interstitial nitrogen impurity just beneath the (10-11) face of ruthenium, adsorbate density 4.5 N nm⁻² (3/cell), lowest-energy position of the weakest-bound atom for depths from 2.15 to 4.3 Å, remaining adsorbates on the surface by RPBE on rescaled rev-vdW-DF2 geometries (remark: the same calculation in rev-vdW-DF2 missed its lab check on pure metals) → energy with respect to surface-adsorbed N 2.54 eV
N at a subsurface interstitial site of the C54-phase TiSi2(131) surface terminated by both Si and Ti, axes a < b < c, the most weakly bound atom of an adsorbed layer of 9.5 N atoms/nm² (7 per cell), with the others left on the surface, most stable site 2.15 to 4.3 Å deep by r2SCAN+rVV10 on rescaled rev-vdW-DF2 geometries (remark: the same calculation in rev-vdW-DF2 missed its lab check on pure metals; the layer reconstructs the surface, and other reconstructions may be lower) → energy with respect to surface-adsorbed N 1.67 eV
interstitial nitrogen impurity just beneath the (110) face of tungsten, most favorable subsurface site in the top 2.15 Å for the most weakly adsorbed atom at a coverage of 10.5 N atoms per nm² (6 per supercell), the rest left on the surface by BEEF-vdW on rescaled rev-vdW-DF2 geometries (remark: the same calculation in rev-vdW-DF2 missed its lab check on pure metals) → energy with respect to surface-adsorbed N 0.76 eV
interstitial nitrogen just below the aluminum-terminated (001) surface of θ-phase CuAl2, adsorbate density 9.6 N nm⁻² (7/cell), lowest-energy position of the weakest-bound atom for depths from 2.15 to 5 Å, remaining adsorbates on the surface by BEEF-vdW on rescaled rev-vdW-DF2 geometries (remark: the same calculation in rev-vdW-DF2 missed its lab check on pure metals; the layer reconstructs the surface, and other reconstructions may be lower; a whole plane shifted sideways, so it may depend on the slab's size; metastable, as a structure with another adatom moved lies lower; reference state: metastable, as a structure with another adatom moved lies lower) → energy with respect to surface-adsorbed N -0.29 eV
subsurface interstitial N under the ferromagnetic Co(0001) surface, the most weakly bound atom of an adsorbed layer of 10.5 N atoms/nm² (5 per cell), with the others left on the surface, most stable site 2.15 to 4.3 Å deep by RPBE on rescaled rev-vdW-DF2 geometries (remark: the same calculation in rev-vdW-DF2 missed its lab check on pure metals) → energy with respect to surface-adsorbed N -0.01 eV
N in a subsurface interstitial site of stepped Rh(211), most favorable subsurface site in the top 2.15 Å for the most weakly adsorbed atom at a coverage of 5.6 N atoms per nm² (4 per supercell), the rest left on the surface by r2SCAN+rVV10 on rescaled rev-vdW-DF2 geometries (remark: the same calculation in rev-vdW-DF2 missed its lab check on pure metals; the slab may have a lower magnetic state; reference state: metastable, as a structure with two adatoms bonded lies lower) → energy with respect to surface-adsorbed N 0.76 eV